Calculated properties

compound & symmetry & case & functional & remark & result \\
\hline
RuFeCoGa & F-43m & - & DFT (PBEsol) & - & density of states within about 0.2 eV of the Fermi energy 0.737 states/eV per atom; mean carrier speed at the Fermi energy 2.086 10⁵ m/s; spin polarization near the Fermi level 31.97 %; largest local magnetic moment (spin contribution) 2.739 μ_B \\
Au4Ba3Sr & P3m1, no. 156 & - & DFT (PBEsol) & - & density of states within about 0.2 eV of the Fermi energy 0.646 states/eV per atom; Voigt–Reuss–Hill shear modulus 7.97 GPa; E_VRH 21.32 GPa; elastic modulus C11 57.54 GPa; elastic modulus C12 37.82 GPa; elastic modulus C13 7.87 GPa \\
Sn2Cu & Fm-3m, no. 225 & in the unit cell of IrSn2 & vdW-DF-C09 & doubtful & density of states within about 0.2 eV of the Fermi energy 0.465 states/eV per atom; mean carrier speed at the Fermi energy 11.25 10⁵ m/s \\
TaV2Si6 & C222 & - & LDA+SOC & - & density of states within about 0.2 eV of the Fermi energy 0.484 states/eV per atom \\
AlPd3 & I4/mmm, no. 139 & - & hybrid DFT (HSE06) & - & density of states within about 0.2 eV of the Fermi energy 0.293 states/eV per atom; mean carrier speed at the Fermi energy 8.421 10⁵ m/s \\
MgFe2B2 & I4/mmm & - & DFT (r2SCAN) & not the ground state & density of states within about 0.2 eV of the Fermi energy 0.408 states/eV per atom; spin polarization near the Fermi level -8.09 %; largest local magnetic moment (spin contribution) 1.731 μ_B \\
Al2Ag3Co2 & C2/m, no. 12 & -2.4% biaxial strain in (001), no Poisson relaxation & DFT (r2SCAN) & - & density of states within about 0.2 eV of the Fermi energy 0.514 states/eV per atom; strain energy 17.42 meV atom⁻¹; average in-plane normal stress (+ tensile, − compressive) -8.612 GPa \\
TiHg & P4/nmm & - & optB86b-vdW & - & density of states within about 0.2 eV of the Fermi energy 1.025 states/eV per atom; mean carrier speed at the Fermi energy 2.895 10⁵ m/s; spin polarization near the Fermi level 22.33 %; largest local magnetic moment (spin contribution) 0.281 μ_B \\